| Compound | System | Method | Remark | Result |
|---|---|---|---|---|
| Co_2/SiO₂(101) (α-cristobalite, 4.9 NH₂ nm⁻²) | most stable flat-lying geometry | r2SCAN+rVV10 | may include a change of the surface itself; the surface is metastable, as it has a lower form | d_min(Co-Co) in the cluster 2.24 angstrom; distance to the nearest surface N atom 2.09 angstrom; Bader net charge on the supported cluster (positive = electron-deficient) 0.01 e; sum of the Hirshfeld spin moments of the cluster atoms 4.0 μ_B; E_adh (vs. isolated cluster at its as-adsorbed geometry, positive if bound) 1.78 eV |
| a 3-atom Co cluster on bare α-MoO3(010) | lowest heaped or upright form | r2SCAN+rVV10 | may include a change of the surface itself; an atom lies within the surface | d_min(Co-Co) in the cluster 2.49 angstrom; distance to the nearest surface O atom 1.86 angstrom; Bader net charge on the supported cluster (positive = electron-deficient) 2.81 e; sum of the Hirshfeld spin moments of the cluster atoms 4.8 μ_B; E_adh (vs. isolated cluster at its as-adsorbed geometry, positive if bound) 7.57 eV |